Computed values

- orthorhombic ordered NbWGe₁.₅Si₂.₅ (Pmm2), neutral vacancy on the Nb sublattice (next to 2 Ge and 8 Si), 24-atom host supercell, chemical potentials taken from the elemental phases: PET-OMat-S (machine-learned potential) formation energy E_f 3.84 eV
- HfZrN2O (I4mm): MACE-MPA-0+D3(BJ) (machine-learned potential) volume per atom 17.6 A^3/atom
- Rb2AgRhCl6 (Fm-3m), (110) surface, 7.0 Å film: DFT-HSE06 ionisation energy 7.02 eV
- orthorhombic ordered InP₀.₂₅As₀.₇₅ (P222₁), As-site Si (site 3 of 3), 1/12 substitution: r²SCAN+D3(BJ) (remark: doubtful) net spin magnetisation per cell 0.222 μB, highest spin magnetic moment among all atomic sites 0.059 μB
- trigonal VTa₅CN₅ (P3m1), neutral vacancy on the C sublattice, 48-atom supercell: DFT-HSE06 average DOS within approximately ±0.4 eV of the Fermi level 0.159 states/eV per atom
- cubic manganese aluminum (Pm3̄m): PBEsol+DMFT maximum dynamically screened moment of a d shell in the paramagnetic state 1.963 μB, largest instantaneous d-electron local moment 2.569 μB
- Cs4KRb3Hg4Te4 (P222): MACE-MPA-0 (machine-learned potential) highest zone-center phonon frequency of the computed cell 98.60 cm-1, mixing energy relative to CsRbHgTe and CsKHgTe in the P4222 structure 1.471 meV atom⁻¹
- tetragonal CuLa₄Mg (P4/mmm), Mg-site Au, 25% Au doping: DFT-r2SCAN cell parameter a 3.690 angstrom, c 13.33 angstrom, average distance from the impurity site to the 12 nearest atoms 3.456 angstrom, relative variation of the volume per atom -2.340 %
- rhombohedral Pt₃Ba₈S (R3̄m): DFT-r2SCAN formation energy -0.92 eV atom⁻¹
- eulytine (bismuth orthosilicate), Bi-site Hg, 1/8 substitution: DFT (LDA) (remark: doubtful: it includes the strain energy of another functional's geometry) substitutional energy 4.52 eV
- monoclinic Al₂Cu₄Sr₃ (1 1 0) (C2/m), 16.0 Å thick film: optB88-vdW work function Φ 2.32 eV
- tetragonal Ni₂SmGe₂ (I4/mmm), Ge-site Ga, 1/10 substitution: DFT-PBEsol substitutional energy 0.40 eV
- trigonal PtSnS₄ (P3̄m1), neutral interstitial H, 36-atom supercell: DFT (LDA) (remark: doubtful) net spin magnetisation per cell 0.004 μB, highest spin magnetic moment among all atomic sites 0.001 μB
- hexagonal Co₆ScGe₄Si₂ (101̄1) (P6/mmm), 7.4 Å thick film: vdW-DF3-opt2 average DOS within approximately ±0.2 eV of the Fermi level 0.831 states/eV per atom
- orthorhombic Zn₃Sr (Pmmn), Zn-site Mg (site 1 of 2), 8.33% Mg doping: HSE03 average DOS within approximately ±0.4 eV of the Fermi level 0.453 states/eV per atom
- hexagonal Ti₂Zr₃Sb₃ (P6₃/mcm), Ti-site vanadium, 1/8 substitution: DFT-r2SCAN substitutional energy 0.95 eV
- rhombohedral dibismuth tritelluride (R3m), two-dimensional structure, 1L: HSE06+D3 electron affinity χ 4.35 eV; vs experiment: Bi2Te3 (R-3m): electron affinity 5.2 eV
- orthorhombic VTi₃C₃ (Cmcm), neutral vacancy on the Ti sublattice (site 2 of 2), 28-atom supercell: DFT-r2SCAN (remark: doubtful: the average over energy may be far from the value at the Fermi level itself, and can even change the other way) average DOS within approximately ±0.4 eV of the Fermi level 0.498 states/eV per atom
- α-uranium disilicide (1 0 0), 3.8 Å thick film: BEEF-vdW average DOS within approximately ±0.2 eV of the Fermi level 3.137 states/eV per atom
- trigonal PbScIO₆ (112̄0) (P312), 10.7 Å thick film: mBEEF electron affinity χ 5.05 eV
- rhombohedral AlGa₂As₃ (R3), neutral vacancy on the Al sublattice (site 1 of 2), 48-atom host supercell, chemical potentials taken from the elemental phases: DFT-r2SCAN formation energy E_f 4.32 eV
- orthorhombic Zn₄NiSc (Pmma), Sc-site La, 1/4 substitution: DFT-r2SCAN average DOS within approximately ±0.4 eV of the Fermi level 0.480 states/eV per atom
- monoclinic Sn₂Pb₅Se₇ (0 1 0) (C2/m), 13.4 Å thick film: DFT-r2SCAN electron affinity χ 3.59 eV
- monoclinic ordered In₀.₅GaAl₀.₅O₃ (0 0 1) (C2/c), 7.8 Å thick film: DFT-HSE06 surface energy per unit area 1.36 J/m²